Calculated properties

Compound  Symmetry  Method  Formation energy per atom [eV/atom]
BiBO3  P21/c  HSE  -1.87